| compound | space group | system | theory | remark | result |
|---|---|---|---|---|---|
| Zn<sub>6</sub>PdSc<sub>2</sub>(100) surface | #12 | 9.0 Å film | HSE06 | - | vacuum work function 3.63 eV |
| KNa2P | Fm-3m | (110) surface, 7.6 Å film | HSE06 | - | calculated energy gap 0.64 eV |
| Ni<sub>5</sub>Pt<sub>6</sub>Mn | #10 | - | MACE-MPA-0 (machine-learned potential) | - | bulk elastic modulus 211 GPa |
| Sn<sub>4</sub>Au<sub>4</sub>SrBa<sub>3</sub> | #12 | - | PBEsol | - | mean Ba–neighbor distance (12 nearest neighbors) 3.609 angstrom; mean Sr–neighbor distance (12 nearest neighbors) 3.533 angstrom |
| IrAsTe | #14 | - | TM | doubtful: it includes the strain energy of another functional's geometry | formation enthalpy -0.42 eV atom⁻¹ |
| ZnCuBa<sub>2</sub>(110) surface | #38 | 9.8 Å film | LDA | - | vacuum work function 1.22 eV |
| Zr<sub>2</sub>BTe(11-20) surface | #194 | 7.2 Å film | HSE06 | - | vacuum work function 3.56 eV |
| Mn21Au2C6 | R3m | far pair | r²SCAN | doubtful | density of electronic states g(E) within roughly 0.4 eV on either side of the Fermi level 0.840 states/eV per atom; near-E<sub>F</sub> spin polarization 13.14 %; net μ<sub>spin</sub> per cell 22.69 μB; maximum site-projected spin moment 3.518 μB |
| Zr<sub>2</sub>HfSc | #123 | neutral Sc-on-Hf antisite (Sc<sub>Hf</sub>), 32-atom cell | r²SCAN | - | density of electronic states g(E) within roughly 0.4 eV on either side of the Fermi level 1.339 states/eV per atom |
| Ga<sub>8</sub>P<sub>3</sub>As<sub>4</sub>Sb | #6 | Se replacing As (Se<sub>As</sub>) (site 2 of 4), 1 in 8 | LDA | doubtful: it includes the strain energy of another functional's geometry | substitution energy E<sub>sub</sub> 0.19 eV |
| Mg2CdZnSe4 | P3m1 | (11-20) surface, 8.3 Å film | HSE06 | - | electron affinity χ 3.47 eV |
| Al<sub>3</sub>CuTi<sub>2</sub> | #156 | - | WC | doubtful: it includes the strain energy of another functional's geometry | formation enthalpy -0.15 eV atom⁻¹ |